CdZn6Se7 (cadmium zinc selenide) (space group R3m), +0.75% isotropic strain within the (0001) plane by r2SCAN meta-GGA => conduction-band effective mass 0.12 m_e